When the band of the O-H stretch of weakly hydrogen-bonded OH bonded to Si (the lower in wavenumber of 2 such; one mode per cell) at the reacting site after the step O-SiMe3* + MoO2Cl2 → O-MoO2Cl* + SiMe3Cl (earlier: SiMe3(NMe2) binds at O-H and loses NMe2 as HNMe2) on SiO2(101) (α-cristobalite, 4.9 single silanols/nm²) (cell area 1.6 nm²) is calculated with DFT-PBEsol (remark: the product may have lower forms), the mean bond distance of the stretching bonds is 0.978 angstrom.